Computed values

Q: What does r2SCAN ΔSCF on r2SCAN+rVV10 geometries give for a surface Hf atom (bonded to 5 O and N, and to F of the adsorbate; 1.2 Å below the adsorbate-free surface's top heavy atom) beside reacted HF (split into F (on Hf) and H (on N)) on aminated (001)-oriented monoclinic HfO2 with surface densities of 3.8 nm⁻² for bridging NH2 and 3.8 nm⁻² for bridging OH (coverage 0.95 × 10¹⁴ cm⁻²) (remark: its lab check passed, but had no case like this; the surface is metastable, as it has a lower form; other products may be lower; less sure for a transition metal in a compound)?
A: The Hf 4f7/2 BE shift from the substrate signal is 0.08 eV, the Hf 4f7/2 BE shift from the substrate line (initial-state part only) is -0.15 eV and the final-state component of the Hf 4f7/2 CLS (referenced to the substrate line) is 0.23 eV.